First-principles data

At the DFT-r2SCAN level, a (001)-oriented YZn₃ surface (Pnma) (9.9-Å-thick slab) shows a work function of 3.2 eV.
At the DFT-PBEsol level, GaAl₂P₂Sb (Cm) shows a bulk modulus B of 73 GPa.
At the DFT-PBEsol level, a neutral N vacancy (site 4 of 4) in Al3GaN4 (P3m1) (32-atom cell) (remark: doubtful) shows a total magnetization of the cell of 0.184 Bohr magnetons and a maximum local spin moment of 0.011 Bohr magnetons.
At the HISS level, the Ge_Al defect in Zn₃Al (I4/mmm) (substituted fraction x = 1/8) shows a density of states within about 0.4 eV of the Fermi energy of 0.276 states/eV per atom.